Computed values

silicon in Fd-3m, cubic, Lomer edge dislocation with an W interstitial, Burgers vector 1/2⟨110⟩, line along ⟨110⟩, glide plane (001), core structure: 5/7 ring, one defect per 15.4 Å of line | DFT (r2SCAN) (remark: the crystal between the cell's cores is strongly sheared) | distance between tungsten and its closest atom in the bulk, charge 0: 2.44 angstrom | Löwdin partial charge of W in the bulk for the 0 charge state: 0.04 e | V_rel in bulk (charge state 0): 2.5 Å³
copper in Fm-3m, cubic, W_Cu at the 1/2⟨110⟩ edge dislocation, 1/2⟨110⟩(111) slip system, dislocation line along ⟨112⟩, one defect every 8.7 Å along the dislocation | DFT-PBEsol | shortest bond length of W at the dislocation core: 2.54 angstrom | net charge of W at the dislocation core from Löwdin population analysis: -0.57 e | core-centre distance of the minimum-energy site: 5.1 angstrom | Voronoi excess volume of its most favourable core site before segregation: 3.7 %
molybdenum in Im-3m, cubic, substitutional W on the Mo site at the 1/2⟨111⟩ 71° mixed dislocation, 1/2⟨111⟩(110) slip system, dislocation line along ⟨111⟩, one defect every 8.1 Å along the dislocation | DFT-PBEsol | dNN(W) in the bulk: 2.71 angstrom | Löwdin charge of W in the bulk: 0.13 e
ruthenium metal in P63/mmc, hexagonal, Ru-site W at an ⟨a⟩ edge dislocation of the prismatic slip system, Burgers vector b = 1/3⟨11-20⟩, dislocation line ∥ [0001], glide plane (1-100), defect spacing along the line 8.5 Å | DFT-PBEsol | shortest bond length of W at the dislocation core: 2.57 angstrom | net charge of W at the dislocation core from Löwdin population analysis: 0.24 e | core-centre distance of the minimum-energy site: 3.4 angstrom | Voronoi excess volume of its most favourable core site before segregation: 9.2 %